Calculated properties

PBEsol gives AlAsGa5Sb5 [P3m1] a bulk modulus B of 54 GPa. HSE06 predicts that In3Mg2Ru [R-3m] has a bulk modulus B of 79 GPa. SevenNet-0 (machine-learned potential) predicts that SrCa4Mg [P4/mmm] has a bulk modulus B of 16 GPa. PBEsol gives Al2Mo3Ti6W [I4mm] a bulk modulus B of 156 GPa. PET-OMAD-S (machine-learned potential) gives In5N3As2 [C2] a bulk modulus B of 91 GPa. LDA predicts that Cd6SSe3Te2 [P31m] has a bulk modulus B of 53 GPa. PBEsol predicts that Mo2NiPt [Pmm2] has a bulk modulus B of 284 GPa. PBEsol gives BaLi2Se2 [I4/mmm] a bulk modulus B of 41 GPa. PET-OMAD-S (machine-learned potential) gives C54 Al2Ru a bulk modulus B of 165 GPa. PET-OMAD-S (machine-learned potential) predicts that In6P3AsSb2 [P3m1] has a bulk modulus B of 52 GPa. PBEsol predicts that PdNi2Ge4 [R-3m] has a bulk modulus B of 138 GPa. r2SCAN predicts that Ni3PtSi8 [Pm-3m] has a bulk modulus B of 161 GPa.